{"formula": "Pd/Ir(100), single adatom at a close-packed step", "xc": "PBEsol", "remark": "the same calculation in r2SCAN+rVV10 missed its lab check on metal adatoms", "adsorption energy at the step foot, relative to the free atom (negative = bound) [eV]": -4.998}
{"formula": "a single Zr adatom at an A step (with a square microfacet) of Pt(111)", "xc": "r2SCAN+rVV10", "remark": "this method missed its lab check on metal adatoms; the adatom is metastable, as it's lower once it enters or rearranges the surface; the slab's magnetism may be an artefact", "adsorption energy at the step foot, relative to the free atom (negative = bound) [eV]": -9.364}
{"formula": "isolated Mn adatom at the A step of stepped Cu(111) (square microfacet)", "xc": "r2SCAN+rVV10", "remark": "this method missed its lab check on metal adatoms", "adsorption energy at the step foot, relative to the free atom (negative = bound) [eV]": -3.351}